Computed values

LiCa2Ge3 (space group Pnnm), r2SCAN structure, axes c < a < b; HSE06; specific Sharvin conductance, (111) plane 0.269 ×10¹⁵ S/m²
structurally rearranged OH-functionalized amorphous SiO2 that has adsorbed 5.5 HCl molecules per square nanometer, periodic surface cell, 1.45 nm² in area; r2SCAN+rVV10 (remark: a rebuilt layer, which a real surface needn't reach; one patch of a glass that a learned potential made); energy of the highest occupied electronic state in the slab's upper half, with the vacuum level at zero -7.83 eV; LUMO level of the upper half of the slab relative to vacuum -2.56 eV
underdense amorphous InGaZnO4 of density 4.75 g/cm³, Zn atom (neighbours O at 1.89, 1.92, 2.00 and 2.05 Å; nearest metal Ga at 2.99 Å), no defects, quench #5; LAK ΔSCF on r2SCAN geometries (remark: not checked against measurements; a learned potential made the glass); Zn 2p chemical shift in binding energy, referenced to the average of all Zn sites in the defect-free film -0.20 eV
glassy GeS2, one H2 molecule, bottleneck geometry for a single cell: centre to nearest atom of the empty glass 2.37 Å, ring composition 9 Ge and 8 S, shortest guest–glass separation H···S 2.49 Å; transition-state theory on r2SCAN+rVV10 (remark: not checked against measurements; a learned potential made the glass; the top is approximate, as no saddle converged; uncertain by an order of magnitude or more; a real film may be far more permeable); base-10 logarithm of the gas permeability of that cell in mol/(m·s·Pa) at 25 °C in the dilute limit -18.6; base-10 logarithm of the gas permeability of that cell in mol/(m·s·Pa) at 200 °C in the dilute limit -16.4; base-10 logarithm of the gas permeability of that cell in mol/(m·s·Pa) at 400 °C in the dilute limit -15.2
Zn on Mo's site in free-standing monolayer 2H-MoSe2; r2SCAN+rVV10 (remark: a lower bound, as the guest's own compounds aren't counted; not checked against measurements); zero-charge defect formation energy, molybdenum-rich growth conditions, bulk hcp Zn as reference phase 4.50 eV; zero-charge defect formation energy, selenium-rich growth conditions, bulk hcp Zn as reference phase 2.45 eV
[TaOF5]²⁻ anion in water, octahedral coordination, spin singlet; ωB97M-V/SMD//B3LYP-D4 with no outer waters; Ta IAO atomic charge 2.05 e; mean IAO charge of the coordinated fluorine atoms -0.63 e; oxo ligand charge (IAO) -0.93 e
amorphous In-Ga-Zn oxide (In:Ga:Zn = 2:3:1), O atom (neighbours Ga at 1.88 Å (which has 4 O), Zn at 1.95 Å (4 O), Zn at 2.07 Å (4 O), Zn at 2.26 Å (5 O); H at 2.26 Å; 2.26 Å from the defect) at interstitial H (charge 0; as H on metal; nearest metals Zn at 1.8 Å, Ga at 2.6 Å, Ga at 2.7 Å, Ga at 2.9 Å and Zn at 3.1 Å); HSE06 on r2SCAN geometries (remark: a learned potential made the glass; this form is never the stable one in HSE06); s-projected atomic spin population (PAW sphere) 0.007 electrons; p-electron spin moment of the atom within its PAW sphere 0.117 electrons
gas-phase ion-pair dissociation e⁻ + GeBrI2 → GeBrI⁺ + I⁻ + e⁻; ωB97M-V//ωB97X-D3(BJ) (remark: not checked against measurements); thermodynamic threshold energy at 0 K 7.21 eV
clean Mo(110) surface, tricarbonyl(trimethylenemethane)ruthenium adsorbed on a full inhibitor layer of (dimethylamino)trimethylsilane (bound by SiMe3(NMe2) → SiC5H14N* + ½ H2; 2.0 per nm²), 1.54 nm² of surface per supercell; r2SCAN+rVV10 (remark: not checked against measurements; it binds more strongly between the inhibitors; its electronic state is in doubt); energy of molecular adsorption, with negative values meaning bound -0.34 eV
amorphous 4:1:1 indium-gallium-zinc oxide, In atom (bonded to 4 O; 3.28 Å from the defect) at an O vacancy holding one H (charge -1; as H on metal; the missing O was bonded to 2 In, 1 Ga and 1 Zn; nearest metals Zn at 1.8 Å, In at 1.8 Å, Zn at 2.5 Å, In at 2.7 Å and In at 3.5 Å); r²SCAN (remark: not checked against measurements; a learned potential made the glass; it may ionize in a larger cell; metals trap two of the electrons, and in HSE06 such forms are almost never as stable as charge +1; without the cell's charged background, about 0.2 eV higher per unit of positive charge; with the core hole its sign may differ); In 1s BE shift (initial state only) vs. mean In BE of the defect-free film 0.36 eV; initial-state In 1s core-level binding energy shift relative to the same atom in the defect-free structure -0.01 eV
pristine CoSi2(111) terminated by a complete Si–Co–Si triple layer, surface Co atom (bonded to 7 Si, and to Al of the adsorbate; 0.6 Å below the adsorbate-free surface's top heavy atom; one of 3 alike) beside reacted AlMe3 (split into CH3Al (on Co and Si) and 2 × CH3 (on Si)), surface coverage 0.91 nm⁻²; PBEsol ΔSCF on r2SCAN+rVV10 geometries (remark: its lab check passed, but had no case like this; its calibration, in a metal, may not carry over; other products may be lower); Co 2p3/2 core-level binding energy relative to EF (calibrated against one experimental peak) 778.28 eV
oxygen-vacancy–sulfur complex near the interface of an amorphous Al2O3 film on amorphous InGaZnO4, 0.7 Å deep in a-InGaZnO4, measured from interface 2; r²SCAN (remark: one site in one model; a lower structure may be missing; not checked against measurements); S binding energy with EF at the conduction band edge of a-InGaZnO4 (free-atom reference, positive = bound) 3.87 eV